Simulation summary

We ran r2SCAN+rVV10 on radium europium silver sulfide (RaEuAgS3) [No. 12] and found that its magnitude of the Eu spin magnetic moment with spin-orbit coupling is 6.37 Bohr magnetons, its magnitude of the S spin magnetic moment with spin-orbit coupling is 0.13 Bohr magnetons and its total spin moment M_spin with spin–orbit coupling (SOC) is 5.98 μB per formula unit. When intermetallic FeCo4Pt3 [No. 71] is calculated with r²SCAN, the magnitude of the Fe spin magnetic moment with spin-orbit coupling is 3.34 Bohr magnetons, the magnitude of the Co spin magnetic moment with spin-orbit coupling is 2.06 Bohr magnetons, the magnitude of the Pt spin magnetic moment with spin-orbit coupling is 0.36 Bohr magnetons and the total spin moment M_spin with spin–orbit coupling (SOC) is 12.00 μB per formula unit. We ran r²SCAN on intermetallic TiTaNi [No. 69] and found that its magnitude of the Ti spin magnetic moment with spin-orbit coupling is 0.18 Bohr magnetons and its total spin moment M_spin with spin–orbit coupling (SOC) is 0.18 μB per formula unit. When Nb14FePt [P4/mmm] is calculated with r²SCAN, the magnitude of the Fe spin magnetic moment with spin-orbit coupling is 2.35 Bohr magnetons and the total spin moment M_spin with spin–orbit coupling (SOC) is 0.71 μB per formula unit.